{"formula": "F-43m AlSb host with sulfur incorporated at 1.56% of the antimony lattice positions (2.7×10²⁰ cm⁻³)", "case": "periodically repeated neutral impurity, at the pure host's r2SCAN+rVV10 lattice constants, SOC not included", "xc": "DFT-r2SCAN", "remark": "not checked against measurements; its carriers are neither clearly free nor bound", "doping-induced valence band edge shift (aligned at the host cores) [eV]": -0.022, "spectral weight retained by the valence band edge [%]": 97, "projection of the VBM state onto S [%]": 0.2}
{"formula": "CH₂* → CH* + H* on the Sc/Si-terminated ScSi(010) surface (lattice constants c < a < b)", "xc": "optB88-vdW//rev-vdW-DF2", "remark": "the same calculation in rev-vdW-DF2 missed its lab check", "activation barrier relative to the adsorbed reactant [eV]": 0.93}
{"formula": "a-Y₂Si₂O₇", "case": "one H2 molecule, at one cell's bottleneck, in a ring of 3 Y, 1 Si and 4 O atoms, centred 1.6 Å from the nearest atom of the undisturbed glass, closest contact H to O 1.75 Å, at the transition state", "xc": "r2SCAN+rVV10", "remark": "a learned potential made the glass; a lower path may be missing", "maximum guest harmonic frequency in the frozen-host approximation [cm^-1]": 4210, "2nd highest harmonic frequency of the guest (host atoms fixed) [cm^-1]": 940, "3rd highest harmonic vibrational wavenumber of the guest in the rigid glass [cm^-1]": 890, "4th highest harmonic frequency of the guest (host atoms fixed) [cm^-1]": 650, "5th highest harmonic frequency of the guest (host atoms fixed) [cm^-1]": 350}
{"formula": "2H-MoSe2 (P63/mmc) with Re on 4.17% of the Mo sites (6.7×10²⁰ cm⁻³)", "case": "bulk layered crystal, periodic array of neutral dopants, at the undoped r2SCAN+rVV10 lattice, no spin-orbit coupling", "xc": "LAK on r2SCAN+rVV10 geometries", "remark": "not checked against measurements", "Fermi-surface band velocity as a fraction of the undoped band's, corrected for folding by the dopant superlattice": 0.99, "spectral weight of the unfolded band at the Fermi surface [%]": 92, "site-projected band weight on Re (Fermi surface) [%]": 3.8, "fraction of the band on the replaced host atom prior to doping, at the Fermi surface [%]": 3.1}
{"formula": "β-trisilicon tetranitride", "case": "O–vacancy defect pair (O_N–V_N), 3-fold Si-coordinated N site (mean distance 1.73 Å) and 3-fold Si-coordinated N site (mean distance 1.74 Å), total magnetic moment 0 μB for q = -2 and 1 μB for q = -3", "xc": "HISS", "mass-weighted displacement ΔQ between charge states -2 and -3 [amu^½ Å]": 1.95, "peak atomic displacement for the -2/-3 charge-state pair [Å]": 0.19}
{"formula": "a-InGaZnO₄ (6.9 OH/nm²)", "case": "F atom (in a molecule with no bond to the surface; bonded to Xe; accepting an H bond from O; one of 2 alike) of intact adsorbed XeF2, θ = 0.86 nm⁻²", "xc": "r2SCAN ΔSCF on r2SCAN+rVV10 geometries", "remark": "not checked against measurements; one small patch, and a learned potential made the glass; the surface is metastable, as it has a lower form; at best metastable, as a reacted form is lower; less sure, as electrons probably drifted into a level that the hole pulls down; a charge-transfer final state, so the main line may lie higher", "ΔBE(F 1s) vs. F bonded to Xe in XeF₂(g) [eV]": -1.32, "final-state term of ΔBE(F 1s) vs. gas-phase XeF₂ (reference F bonded to Xe) [eV]": -1.85}
{"formula": "Al8SbAs7", "sg": "F-43m", "case": "Pb on Al's site, an ordered alloy, on the 16e site with 4 As neighbours at a mean 2.48 Å", "xc": "r2SCAN with HSE06 band edges", "remark": "this method missed its lab check", "most positive stable charge [e]": 1}
{"formula": "hydroxylated anatase TiO₂(001) with 4.7 terminal OH/nm²", "case": "reaction OH* + NH3 → NH2* + H2O (surface group's replacement), cell cross-section 1.28 nm² parallel to the surface", "xc": "r2SCAN+rVV10", "zero-point vibrational energy (ZPVE) correction to the barrier height, measured from the adsorbed state [eV]": -0.08, "difference in zero-point energy between the transition state and the separated reactants [eV]": 0.06, "ZPE correction to the adsorption energy of the unreacted adsorbed state [eV]": 0.13, "ΔE_ZPE of the overall reaction, from separated reactants to separated products [eV]": -0.04}